According to DFT-HSE06, the (101) surface of CaRhAsF [P4/nmm] (10.8 Å film) has a theoretical band gap of 0.0 eV.
At the DFT-HSE06 level, the (110) surface of FeCo2Pt [P4mm] (3.7 Å film) (remark: doubtful: the cells may be in different spin or electronic states, so their differences needn't come from the stated change) shows an E_vac − EF of 4.5 eV.